r²SCAN+D4 predicts that the (001) surface of tetragonal K4InBr5 (No. 87) (d_slab = 13.1 Å) has a surface energy of 0.1 J/m².
HSE06+BSE predicts that tetragonal ordered Cs0.5Rb0.5HCl2 (No. 97) has a binding energy of the lowest direct exciton of 1.027 eV, an energy of the lowest bright exciton of 5.582 eV and a refractive index at 589 nm with excitons of 1.738.
r²SCAN+rVV10 predicts that a sheet of SnPtO4 (C2/m) (3 layers) has a hole mass (harmonic mean over directions) of 2.471 m_e.
PBEsol gives the Ti_Fe defect in tavorite-type FeSO4F (No. 15) (1 out of 4) (remark: not the ground state) a net spin moment of the cell of 14 μB and a largest spin moment on one atom of 3.850 μB.